Crystal; Symmetry; Functional; c33 [GPa]; c44 [GPa]; Poisson's ratio νH in the Hill approximation; Speed of sound (longitudinal, polycrystalline) [km/s]; Isotropic aggregate VS [km/s]; θD from elastic constants [K]
LaAgPb; P63mc; HSE06; 86.66; 43.38; 0.245; 3.495; 2.032; 222.1